{"compound": "amorphous SiO2 with 4.1 Si-CH3 per nm²", "system": "C atom (in C5H8O2; bonded to O and 3 C; C-O 1.42 Å, C-C 1.49 to 1.52 Å) of reacted acetylacetone (enol) (turned into C6H11O2 (with CH3 from the slab, on Si)), coverage 0.69 per nm²", "method": "HSE06 ΔSCF on r2SCAN+rVV10 geometries", "remark": "not checked against measurements; one small patch, and a learned potential made the glass; other products may be lower", "ΔBE(C 1s) vs. C bound to O and 2 C in Hacac(g), with bonds of 1.31, 1.38 and 1.49 Å to heavy atoms [eV]": -1.56}
{"compound": "pristine ruthenium (0001) substrate", "system": "C atom (in C3H9Si; bonded to 3 H and Si) of reacted SiMe3Cl (split into C3H9Si (on Ru) and Cl (on Ru)), surface coverage 0.99 nm⁻²", "method": "r2SCAN ΔSCF on r2SCAN+rVV10 geometries", "remark": "not checked against measurements; other products may be lower", "binding-energy shift ΔE_B of the C 1s level from that of C bound to 3 H and Si in gaseous (CH3)3SiCl after addition of the adsorbate-free surface's work function φ [eV]": -1.58, "initial-state part of the C 1s shift (relative to C bonded to 3 H and Si in gaseous SiMe3Cl, after adding the adsorbate-free surface's work function) [eV]": 0.71, "final-state (screening) part of the C 1s shift (relative to C bonded to 3 H and Si in gaseous SiMe3Cl, after adding the adsorbate-free surface's work function) [eV]": -2.29}